Calculated properties

- cubic GaAs, substitutional Ta impurity at the Ga site, q = +1, S = 1/2, near-D2d symmetry: r²SCAN on HSE06 geometries net spin on all the As atoms 0.06 electrons, net spin on all the Ga atoms 0.15 electrons, net spin on all the Ta atoms 0.79 electrons